First-principles data

## PdPt (space group I4₁/amd)
DFT (r2SCAN) results
energy of formation: -0.03 eV/atom

## CaAu6Zn6 (space group P6/mmm)
DFT (r2SCAN) results
energy of formation: -0.36 eV/atom

## BiScF₆ (space group R3̄)
DFT (r2SCAN) results
energy of formation: -3.37 eV/atom

## FeIn₂Te₃Se (space group P1)
r2SCAN+rVV10 results
energy of formation: -0.36 eV/atom

## BaSrPtZn (space group R3m)
r2SCAN+rVV10 results
energy of formation: -0.59 eV/atom

## Ca₃Pd₈Ga (space group R3m)
DFT (r2SCAN) results
energy of formation: -0.60 eV/atom

## YRu₄Sn₆ (space group I4̄2m)
DFT (r2SCAN) results
energy of formation: -0.33 eV/atom

## axinite-(Fe) (Ca₂FeAl₂HSi₄BO₁₆)
r2SCAN+U results
energy of formation: -3.02 eV/atom

## YNiCu₃ (space group Cmcm)
DFT (r2SCAN) results
energy of formation: -0.15 eV/atom

## CaSc₂MgAu₄ (space group R3̄m)
DFT (r2SCAN) results
energy of formation: -0.77 eV/atom

## C₁₆H₁₂ClFN₂ (space group P1̄)
r2SCAN+rVV10 results
energy of formation: -0.08 eV/atom

## V(BF₄)₂ (space group C2/c)
r2SCAN+U results
energy of formation: -3.06 eV/atom

## HfCu₈Au₃ (space group R3m)
DFT (r2SCAN) results
energy of formation: -0.11 eV/atom

## GeHTe (space group P1̄)
r2SCAN+rVV10 results
energy of formation: 0.01 eV/atom

## SrZnTeO5 (space group C2/c)
DFT (r2SCAN) results
energy of formation: -1.90 eV/atom

## MnPd₄Al (space group C2/m)
DFT (r2SCAN) results
energy of formation: -0.61 eV/atom

## Y4SeS3 (space group Pm-3m)
DFT (r2SCAN) results
energy of formation: -2.18 eV/atom

## Ag₄Ge₂Te₅ (space group R3̄m)
r2SCAN+rVV10 results
energy of formation: 0.02 eV/atom

## Zr₂TiNi₂Pd₂As₄ (space group Pm)
DFT (r2SCAN) results
energy of formation: -0.84 eV/atom

## PuTiF₇ (space group P2₁)
DFT (r2SCAN) results
energy of formation: -3.89 eV/atom

## Ca₂Mg₃Au₄ (space group P2₁/c)
DFT (r2SCAN) results
energy of formation: -0.70 eV/atom

## Sr₂Cr₂OSe₂F₂ (space group I4/mmm)
DFT (r2SCAN) results
energy of formation: -2.50 eV/atom

## MgIn₄Bi (space group Cmcm)
DFT (r2SCAN) results
energy of formation: 0.02 eV/atom

## Na₂Mn₂Br₇ (space group C2/m)
r2SCAN+U+rVV10 results
energy of formation: -1.23 eV/atom